Computed values

r2SCAN+rVV10 predicts that Mo2Se2Te4W in P-6m2, no. 187 (-4.5% biaxial strain in the (0001) plane) has an elastic strain energy of 60.60 meV per atom and an average in-plane normal stress (+ tensile, − compressive) of -9.466 GPa.